DFT results

| formula | space group | case | method | remark | overall reaction energy per removed atom [eV] |
|---|---|---|---|---|---|
| solid MgF₂ | P42/mnm | etch reaction MgF2(s) + 2 CH3OH(g) → Mg(OCH3)2(g) + 2 HF(g) | r²SCAN+rVV10 | - | 5.72 |
| InF₃(01-12) | - | reaction In* + 3 F* + N2H4(g) → In vacancy + InF3(N2H4)(g) at a top In atom (originally bonded to 6 F), 1.17 nm² cell | rev-vdW-DF2//r²SCAN+rVV10 | not checked against measurements | 2.84 |
| fluorinated rutile SnO₂(110) (9.3 F/nm²) | - | reaction Sn* + 4 F* + 2 SiBr4(g) → Sn vacancy + SnF2Br2(g) + 2 SiFBr3(g) at a top Sn atom (originally bonded to 5 O and 1 F), 1.29 nm² cell | ωB97M-V//r²SCAN+rVV10 | r2SCAN+rVV10 missed its lab check on which materials etch; sensitive to the slab's thickness | 3.71 |
| β-ZrF₄(100) with one added ZrF₄ unit | - | reaction Zr* + 4 F* + 4 NH3(g) → Zr(NH2)4(g) + 4 HF(g) at the added Zr atom (originally bonded to 6 F), 1.54 nm² cell | ωB97M-V//r²SCAN+rVV10 | r2SCAN+rVV10 missed its lab check on which materials etch | 7.16 |
| α-AlF3(01-12) at its fivefold site | - | reaction Al* + 3 F* + 2 Htfac(g) → Al vacancy + AlF(tfac)2(g) + 2 HF(g) (tfac = trifluoroacetylacetonate) at a top Al atom (originally bonded to 5 F), 1.92 nm² cell | ωB97M-V//r²SCAN+rVV10 | r2SCAN+rVV10 missed its lab check on which materials etch | 4.31 |
| fluorine-terminated m-ZrO₂(-111) with a F surface density of 18.0 nm⁻² | - | reaction Zr* + 4 F* + 4 HI(g) → Zr vacancy + ZrI4(g) + 4 HF(g) at a top Zr atom (originally bonded to 6 F; already out on the surface, 6.4 Å from its lattice site), in a rebuilt form of the surface, 1.33 nm² cell | rev-vdW-DF2//r²SCAN+rVV10 | r2SCAN+rVV10 missed its lab check on which materials etch; the surface has many rebuilt forms, and lower ones may exist; the surface is metastable, as it has a lower form | 3.33 |
| SnF4(001) | - | reaction Sn* + 4 F* + 3 HI(g) → Sn vacancy + SnFI3(g) + 3 HF(g) at a top Sn atom (originally bonded to 6 F), 1.65 nm² cell | r²SCAN+rVV10 | this method missed its lab check on which materials etch | 2.59 |
| β-PbF2(111) | - | reaction Pb* + 2 F* + HCl(g) → Pb vacancy + PbFCl(g) + HF(g) at a top Pb atom (originally bonded to 7 F), 1.35 nm² cell | RPBE//r²SCAN+rVV10 | r2SCAN+rVV10 missed its lab check on which materials etch; may include a rearrangement of the surface; the vacancy's form may be peculiar to r2SCAN+rVV10 | 2.57 |
| ScF₃(100) slab at its fivefold-coordinated site | - | reaction Sc* + 3 F* + N2H4(g) → Sc vacancy + ScF3(N2H4)(g) at a top Sc atom (originally bonded to 5 F), 1.62 nm² cell | r²SCAN+rVV10 | not checked against measurements; includes a rearrangement of the surface; the vacancy's form may be peculiar to r2SCAN+rVV10 | 3.86 |
| solid LaCl₃ | P63/m | etch reaction LaCl3(s) + Hdmae(g) → LaCl2(dmae)(g) + HCl(g) (dmae = 2-dimethylaminoethoxide) | rev-vdW-DF2//r²SCAN+rVV10 | only r2SCAN+rVV10 has a lab check's verdict | 2.80 |
| ZnF₂(110) | - | reaction Zn* + 2 F* + DME(g) → Zn vacancy + ZnF2(DME)(g) (DME = 1,2-dimethoxyethane) at a top Zn atom (originally bonded to 5 F), 1.65 nm² cell | ωB97M-V//r²SCAN+rVV10 | not checked against measurements | 2.70 |
| solid GaF₃ | R-3c | etch reaction GaF3(s) + THF(g) → GaF3(THF)(g) | rev-vdW-DF2//r²SCAN+rVV10 | only r2SCAN+rVV10 has a lab check's verdict | 0.92 |
| NiF₂(110) | - | reaction Ni* + 2 F* + HNMe2(g) → Ni vacancy + NiF(NMe2)(g) + HF(g) at a top Ni atom (originally bonded to 5 F), 1.20 nm² cell | rev-vdW-DF2//r²SCAN+rVV10 | r2SCAN+rVV10 missed its lab check on which materials etch | 4.06 |
| F-terminated α-Al₂O₃(0001) (10.2 F/nm²) | - | reaction Al* + 3 F* + 2 N2H4(g) → Al vacancy + AlF3(N2H4)2(g) at a top Al atom (originally bonded to 3 F and 3 O), in a rebuilt form of the surface, 1.37 nm² cell | rev-vdW-DF2//r²SCAN+rVV10 | not checked against measurements; the surface has many rebuilt forms, and lower ones may exist | 1.39 |
| CdF₂(111) | - | reaction Cd* + 2 F* + C2H6(g) → Cd vacancy + CdF(C2H5)(g) + HF(g) at a top Cd atom (originally bonded to 7 F), 1.50 nm² cell | rev-vdW-DF2//r²SCAN+rVV10 | r2SCAN+rVV10 missed its lab check on which materials etch | 4.23 |
| (110) face of alpha-PdCl₂ | - | reaction Pd* + 2 Cl* + 2 HBr(g) → Pd vacancy + PdBr2(g) + 2 HCl(g) at a top Pd atom (originally bonded to 4 Cl), 1.55 nm² cell | RPBE//r²SCAN+rVV10 | r2SCAN+rVV10 missed its lab check on which materials etch; another spin state is close in energy | 1.76 |
| amorphous HfOF₂ | - | reaction Hf* + 4 F* + Hacac(g) → Hf vacancy + HfF3(acac)(g) + HF(g) at a top Hf atom (originally bonded to 6 F), 1.39 nm² cell | ωB97M-V//r²SCAN+rVV10 | r2SCAN+rVV10 missed its lab check on which materials etch; one site of one small amorphous model | 2.68 |
| solid MgO | Fm-3m | etch reaction MgO(s) + 2 HCl(g) + PEt3(g) → MgCl2(PEt3)(g) + H2O(g) | RPBE//r²SCAN+rVV10 | only r2SCAN+rVV10 has a lab check's verdict | -0.36 |
| HfF₄(100) with an extra HfF₄ formula unit | - | reaction Hf* + 4 F* + HNMe2(g) → HfF3(NMe2)(g) + HF(g) at the added Hf atom (originally bonded to 6 F), 1.52 nm² cell | HSE06-D3(BJ)//r²SCAN+rVV10 | r2SCAN+rVV10 missed its lab check on which materials etch | 2.73 |
| solid NiO | Fm-3m | etch reaction NiO(s) + 2 HCl(g) + CO(g) → NiCl2(CO)(g) + H2O(g) | rev-vdW-DF2//r²SCAN+rVV10 | only r2SCAN+rVV10 has a lab check's verdict; another spin state is close in energy | -0.35 |
| HfF₄(-111) | - | reaction Hf* + 4 F* + 2 H(Me2amd)(g) → Hf vacancy + HfF2(Me2amd)2(g) + 2 HF(g) (Me2amd = N,N'-dimethylacetamidinate) at a top Hf atom (originally bonded to 6 F), 1.78 nm² cell | ωB97M-V//r²SCAN+rVV10 | r2SCAN+rVV10 missed its lab check on which materials etch | 3.47 |
| SrF2(111) | - | reaction Sr* + 2 F* + NH3(g) → Sr vacancy + SrF2(NH3)(g) at a top Sr atom (originally bonded to 7 F), 1.29 nm² cell | RPBE//r²SCAN+rVV10 | not checked against measurements | 4.39 |
| CoCl₂(10-14) | - | reaction Co* + 2 Cl* + H2O(g) → Co vacancy + CoCl(OH)(g) + HCl(g) at a top Co atom (originally bonded to 5 Cl), 1.49 nm² cell | RPBE//r²SCAN+rVV10 | r2SCAN+rVV10 missed its lab check on which materials etch | 1.64 |
| solid FeF₃ | R-3c | etch reaction FeF3(s) + 2 CH4(g) → FeF(CH3)2(g) + 2 HF(g) | HSE06-D3(BJ)//r²SCAN+rVV10 | only r2SCAN+rVV10 has a lab check's verdict | 5.07 |
| MgCl₂(10-14) | - | reaction Mg* + 2 Cl* + 2 SMe2(g) → Mg vacancy + MgCl2(SMe2)2(g) at a top Mg atom (originally bonded to 5 Cl), 1.56 nm² cell | ωB97M-V//r²SCAN+rVV10 | not checked against measurements | 1.52 |
| Ni(111) + adatom | - | reaction Ni* + 2 CH3COOH(g) → Ni(CH3COO)2(g) + H2(g) at the added Ni atom (originally bonded to 3 Ni), 1.30 nm² cell | RPBE//r²SCAN+rVV10 | not checked against measurements; a structure isn't fully relaxed; another spin state is close in energy | 0.30 |
| (101) facet of anatase TiO₂, fluorinated with 10.3 F per nm² | - | reaction Ti* + 4 F* + 4 HCOOH(g) → Ti vacancy + Ti(HCOO)4(g) + 4 HF(g) at a top Ti atom (originally bonded to 4 O and 2 F), 1.16 nm² cell | RPBE//r²SCAN+rVV10 | r2SCAN+rVV10 missed its lab check on which materials etch | 3.77 |
| bulk CaF2 | Fm-3m | etch reaction CaF2(s) + 2 pyridine(g) → CaF2(py)2(g) (py = pyridine) | HSE06-D3(BJ)//r²SCAN+rVV10 | only r2SCAN+rVV10 has a lab check's verdict | 2.53 |
| bulk ZnCl2 | Pna21 | etch reaction ZnCl2(s) + PEt3(g) → ZnCl2(PEt3)(g) | ωB97M-V//r²SCAN+rVV10 | only r2SCAN+rVV10 has a lab check's verdict | 0.40 |
| clean (100) surface of CoO | - | reaction Co* + 2 HCl(g) + CO(g) → Co vacancy holding 2 H + CoCl2(CO)(g) at a top Co atom (originally bonded to 5 O), 1.42 nm² cell | r²SCAN+rVV10 | not checked against measurements; a structure isn't fully relaxed; another spin state is close in energy | -0.70 |
| solid BaF₂ | Fm-3m | etch reaction BaF2(s) + CO(g) → BaF2(CO)(g) | HSE06-D3(BJ)//r²SCAN+rVV10 | only r2SCAN+rVV10 has a lab check's verdict | 3.80 |
| fluorinated bixbyite In₂O₃(111) with 3.4 F/nm² | - | reaction In* + 3 F* + 2 PEt3(g) → In vacancy + InF3(PEt3)2(g) at a top In atom (originally bonded to 3 O and 3 F), 1.78 nm² cell | HSE06-D3(BJ)//r²SCAN+rVV10 | not checked against measurements | 3.14 |